Calculated properties

Formula; Symmetry; Case; Method; Remark; Result; lab value
ordered In0.5Al0.5P0.5As0.5; #156; under biaxial strain of -1% in the (0001) plane; GGA-PBEsol; -; strain along the (0001) plane normal 0.531 %; -
ordered HgSe0.5Te0.5; #115; +5.4% shear deformation between [110] and [001]; GGA-PBEsol; without LO-TO splitting; top zone-centre optical mode 151 cm-1; -
BaSnO2S; P4/mmm; -; MACE-MPA-0 (machine-learned potential); without LO-TO splitting; top zone-centre optical mode 365 cm-1; -
In5Sn; #155; -; LDA; -; lowest optical-branch frequency at the BZ center (negative for an imaginary mode) 24.22 cm-1; -
LaYAl2O6; #44; -; SevenNet-0 (machine-learned potential); -; volume 11 Å³/atom; -
Sr2CoO2I2; -; atomically thin sheet; RPBE+U; -; maximum local spin moment 2.692 μ_B; -
ordered SiS0.5Se1.5; #5; -; PET-OMat-S (machine-learned potential); -; volume 27 Å³/atom; -
Ru5Rh; #25; -; GGA-PBE; -; volume 14 Å³/atom; -
BiSbNb2Cl16; #5; +3% axial strain in the [010] direction; GGA-PBE; -; calculated energy gap 1.6 eV; -
MnPO3; #12; -; GGA-PBE; -; maximum local spin moment 4.852 μ_B; -
MgCuPCl; #119; -; PET-MAD-S 1.6 (machine-learned potential); -; "C11 25.40 GPa; C12 156.2 GPa; C13 46.24 GPa; C33 44.68 GPa; C44 3.91 GPa"; -
Pd2Si (palladium silicide); #225; -; GGA-PBEsol; -; bulk elastic modulus 182 GPa; -
hcp Pd; P63/mmc; -; GGA-PBEsol; -; "Fermi-surface average of vF 2.508 10⁵ m/s; Hill-averaged shear modulus GH 42.23 GPa; modulus of elasticity (Hill average) 118.5 GPa; C11 274.0 GPa; C12 194.4 GPa; C13 146.1 GPa"; Pd (fcc, Fm-3m): shear modulus = 50 GPa (293 K), Young's modulus = 117 GPa
BiSb3Se2Te4; #8; -; PET-MAD-S 1.6 (machine-learned potential); -; ΔEf -0.2 eV atom⁻¹; -
MnCoNi6; P4/mmm; +4.5% biaxial strain in the (001) plane, other dimensions held; GGA-PBE; -; magnetic moment per atom 1.2 μB/atom; -
NbGe2Sb; #160; -; GGA-PBEsol; -; "density of states within about 0.2 eV of the Fermi energy 0.574 states/eV per atom; Fermi-surface average of vF 3.572 10⁵ m/s"; -
Mo2Si; I4/mcm; -; PET-OMat-S (machine-learned potential); -; volume 15 Å³/atom; -
TiW; P4/mmm; -; GGA-PBE; -; "density of states within about 0.2 eV of the Fermi energy 1.178 states/eV per atom; Fermi-surface average of vF 3.899 10⁵ m/s; spin polarization P close to the Fermi level -2.96 %; maximum local spin moment 0.296 μ_B"; -
ζ′-Au5Sn; #155; keeping the Au5Ga lattice; GGA-PBE; -; density of states within about 0.2 eV of the Fermi energy 0.267 states/eV per atom; -
ordered Sc0.6Ga0.2Al0.2N; #107; under biaxial strain of +1.5% in the (001) plane; r²SCAN; -; strain along the (001) plane normal -1.037 %; -
ZnGeN2 (zinc germanium nitride); #160; +1.6% (0001) biaxial strain, out-of-plane dimension fixed; mBJ; doubtful: the gap is so narrow that the bands may be crossed or inverted; calculated minimum direct band gap 0.081 eV; unstrained ZnGeN2 (Pna21): band gap = 3.3 eV (approximate value)
FeCl2 (ferrous chloride); #12; under biaxial strain of +1.5% in the (001) plane; rev-vdW-DF2; not the ground state; "maximum first-shell Cl–neighbour separation r_max 2.476 Å; strain along the (001) plane normal -1.012 %"; -
rock-salt YbSe; Fm-3m; +1% biaxial strain in the (001) plane; GGA-PBE; -; calculated energy gap 0.0 eV; unstrained YbSe (Fm-3m): optical gap = 1.5 eV (optical absorption)
ordered Ba0.5Sr0.5HfO3; #123; +1.6% axial strain in the [100] direction; GGA-PBEsol; -; "energy relative to the unstrained structure 3.334 meV per atom; σ (uniaxial, tension positive) 4.843 GPa"; -